Calculated properties

We ran r²SCAN on CaPb2SnTe4 [#10] (+2.4% axial strain along [001] at fixed cross-section) and found that its lowest optical phonon at the zone centre (negative if imaginary) is -37.70 cm⁻¹.
When CaAg4Sb2 [#166] is calculated with GGA-PBEsol, the lowest optical phonon at the zone centre (negative if imaginary) is 49.40 cm⁻¹.
We ran HSE12s on Hf2InN [#166] and found that its lowest optical phonon at the zone centre (negative if imaginary) is 84.93 cm⁻¹.
When Ga4Se3S5 [#1] is calculated with r²SCAN, the lowest optical phonon at the zone centre (negative if imaginary) is 52.94 cm⁻¹, the mean electronic relative permittivity is 6.257 and the long-wavelength refractive index (mean over directions) is 2.502.
When In2Ga3As4Sb [#160] (under biaxial strain of -2% in the (0001) plane) is calculated with PET-OMAD-S (machine-learned potential), the lowest optical phonon at the zone centre (negative if imaginary) is 26.61 cm⁻¹.
We ran LDA on PbSnSeS [#25] and found that its lowest optical phonon at the zone centre (negative if imaginary) is -79.80 cm⁻¹.
When Ni5Al3 [#65] (under biaxial strain of +1% in the (010) plane) is calculated with r²SCAN, the lowest optical phonon at the zone centre (negative if imaginary) is 120.4 cm⁻¹.
We ran r²SCAN on K2PdSe2 [Immm] and found that its lowest optical phonon at the zone centre (negative if imaginary) is 67.04 cm⁻¹.
We ran GGA-PBEsol on KTl2InBr4 [#10] and found that its lowest optical phonon at the zone centre (negative if imaginary) is 19.95 cm⁻¹, its mean electronic relative permittivity is 4.871 and its long-wavelength refractive index (mean over directions) is 2.207.
We ran GGA-PBEsol on B4PAsSb2 [#160] (+1% axial strain along [11-20] at fixed cross-section) and found that its lowest optical phonon at the zone centre (negative if imaginary) is 78.64 cm⁻¹.
We ran r²SCAN on CdZn4Se4Te [R3m] (+0.8% biaxial strain in the (11-20) plane) and found that its lowest optical phonon at the zone centre (negative if imaginary) is 26.03 cm⁻¹.
We ran r²SCAN on LaPdGa3 [#107] and found that its lowest optical phonon at the zone centre (negative if imaginary) is 72.14 cm⁻¹.